First-principles data

Task: estimate the r2SCAN result for CoRh₂ (No. 71).
Answer: theoretical band gap 0.00 eV